Calculated properties

A silicon–oxygen defect pair (Si(C)–O(i)) in 4H-SiC (ground-state structure at each charge state q) was studied in hybrid DFT (HSE06) (remark: its two charges lie on unlike sites or axes; it may have changed its form; not checked against measurements), where its Fermi level above EV at which the stable charge state changes between 0 and -2, with +2% biaxial strain in the (001) plane equals 2.760 eV.